| Formula | System | Functional | Remark | ΔH_rxn(298 K) [eV] |
|---|---|---|---|---|
| reaction IrCp(CO)2(g) + 29/2 H2O2(g) → Ir(s) + 7 CO2(g) + 17 H2O(g) | - | ωB97M(2) with measured sublimation enthalpies | the same calculation in ωB97M-V missed its lab check | -48.45 |
| reaction MoH2(EtCp)2(g) + 4 chd(g) → Mo(s) + 4 C6H6(g) + 7 C2H4(g) | chd: 1,3-cyclohexadiene | ωB97M-V with measured sublimation enthalpies | this method missed its lab check | 0.92 |
| Ru(PF3)5(g) + 15 H2(g) → Ru(s) + 5 PH3(g) + 15 HF(g) | - | ωB97M(2) with measured sublimation enthalpies | the same calculation in ωB97M-V missed its lab check | 9.89 |
| reaction 1/2 [RhCl(PF3)2]2(g) + 1/2 H2(g) → Rh(s) + 2 PF3(g) + HCl(g) | - | ωB97M-V with measured sublimation enthalpies | this method missed its lab check | 0.57 |
| the reaction NiCp(NO)(g) + 2 SiH4(g) → NiSi2(s) + CpH(g) + 7/2 H2(g) + NO(g) | - | ωB97M(2) with measured sublimation enthalpies and rev-vdW-DF2's formation energy of the solid | the same calculation in ωB97M-V missed its lab check | -0.15 |
| reaction 2 Ni(tmeda)Cl2(g) + 8/7 SiH3CH3(g) → Ni2Si(s) + 2 tmeda(g) + 1/7 SiCl4(g) + 8/7 CH3(g) + 24/7 HCl(g) | tmeda: tetramethylethylenediamine | ωB97M(2) with measured sublimation enthalpies and rev-vdW-DF2's formation energy of the solid | the same calculation in ωB97M-V missed its lab check | 3.09 |